Simulation summary

With scalar-relativistic PBE0, we obtain for a single gas-phase pair of neutral C and Re atoms (lowest state found, referenced to the free atoms) (remark: not checked against measurements) an interatomic potential at 0.2 Å of 7128.3 eV, an interatomic potential at 0.25 Å of 4349.4 eV, an interatomic potential at 0.3 Å of 2837.2 eV, an interatomic potential at 0.35 Å of 1914.0 eV, an interatomic potential at 0.4 Å of 1323.3 eV and an interatomic potential at 0.45 Å of 939.1 eV. Calculations on a single gas-phase pair of neutral Mg and Ta atoms (lowest state found, referenced to the free atoms) with scalar-relativistic MP2 (remark: not checked against measurements; lacks spin-orbit coupling, which matters here) yield an interatomic potential at 0.9 Å of 160.1 eV, an interatomic potential at 1 Å of 107.0 eV, an interatomic potential at 1.1 Å of 70.63 eV, an interatomic potential at 1.2 Å of 46.92 eV, an interatomic potential at 1.3 Å of 31.67 eV and an interatomic potential at 1.4 Å of 21.86 eV. Calculations on an isolated pair of neutral O and Co atoms (lowest electronic state found, relative to the separate atoms) with scalar-relativistic Hartree-Fock (remark: not checked against measurements) yield an interatomic potential at 0.9 Å of 42.39 eV, an interatomic potential at 1 Å of 25.85 eV, an interatomic potential at 1.1 Å of 15.49 eV, an interatomic potential at 1.2 Å of 9.207 eV, an interatomic potential at 1.3 Å of 4.932 eV and an interatomic potential at 1.4 Å of 2.521 eV. With scalar-relativistic PBE0, we obtain for an isolated pair of neutral P and Br atoms (lowest electronic state found, relative to the separate atoms) (remark: not checked against measurements) an interatomic potential at 1.8 Å of -1.054 eV and an interatomic potential at 2 Å of -2.737 eV. Calculations on a single gas-phase pair of neutral Sc and Xe atoms (lowest state found, referenced to the free atoms) with scalar-relativistic MP2 (remark: not checked against measurements) yield an interatomic potential at 0.4 Å of 3525.2 eV, an interatomic potential at 0.45 Å of 2571.9 eV, an interatomic potential at 0.5 Å of 1915.8 eV, an interatomic potential at 0.6 Å of 1077.2 eV, an interatomic potential at 0.7 Å of 645.2 eV and an interatomic potential at 0.8 Å of 414.9 eV. Calculations on a single gas-phase pair of neutral Rb and Au atoms (lowest state found, referenced to the free atoms) with scalar-relativistic ωB97M-V (remark: not checked against measurements) yield an interatomic potential at 2.4 Å of -1.406 eV. Calculations on a single gas-phase pair of neutral Tc and W atoms (lowest state found, referenced to the free atoms) with scalar-relativistic PBE0 (remark: not checked against measurements; lacks spin-orbit coupling, which matters here) yield an interatomic potential at 1.8 Å of -2.122 eV and an interatomic potential at 2 Å of -3.300 eV. With scalar-relativistic CCSD(T), we obtain for a single gas-phase pair of neutral Ar and La atoms (lowest state found, referenced to the free atoms) (remark: not checked against measurements) an interatomic potential at 0.4 Å of 3200.3 eV, an interatomic potential at 0.45 Å of 2334.8 eV, an interatomic potential at 0.5 Å of 1743.6 eV, an interatomic potential at 0.6 Å of 996.1 eV, an interatomic potential at 0.7 Å of 604.3 eV and an interatomic potential at 0.8 Å of 391.7 eV.